DFT results

crystal	system	theory	C_Q(¹⁷O) [MHz]	atomic spin population (Voronoi partitioning) [electrons]
baddeleyite-type HfO2	complex formed by substitutional Ta on the Hf site and interstitial H (Ta_Hf–H_i), charge -1, spin 1/2, about C1 symmetry, nucleus: O with 2 Hf at 2.02 to 2.12 Å and 1 Ta at 2.07 Å, 2.07 Å from the atom with the most spin	r2SCAN on HSE06 geometries	-1.18	0.039